{"compound": "Pt2In3Ga", "space_group": "Pn-3m, No. 224", "method": "GGA-PBEsol", "enthalpy of formation [eV/atom]": -0.5}
{"compound": "MgNiGa", "space_group": "P-62m, No. 189", "method": "r²SCAN-L", "enthalpy of formation [eV/atom]": -0.3}
{"compound": "Au4In3Sb3", "space_group": "P3m1, No. 156", "method": "BEEF-vdW", "remark": "doubtful: it includes the strain energy of another functional's geometry", "enthalpy of formation [eV/atom]": 0.0}
{"compound": "Nb2CoIr5", "space_group": "I4/mmm, No. 139", "method": "BEEF-vdW", "enthalpy of formation [eV/atom]": -0.5}
{"compound": "BaCa3Au2O4Cl2", "space_group": "Pm", "method": "SevenNet-0 (machine-learned potential)", "enthalpy of formation [eV/atom]": -2.1}
{"compound": "CaBi2O4", "space_group": "C2/m", "method": "SCAN", "remark": "doubtful: it includes the strain energy of another functional's geometry", "enthalpy of formation [eV/atom]": -1.8}
{"compound": "Sb2SeTe2", "space_group": "P2/m, No. 10", "method": "PET-OMAD-S+D3(BJ) (machine-learned potential)", "enthalpy of formation [eV/atom]": -0.1}
{"compound": "Co5GeSi4", "space_group": "P4/m, No. 83", "method": "GGA-PBEsol", "enthalpy of formation [eV/atom]": -0.4}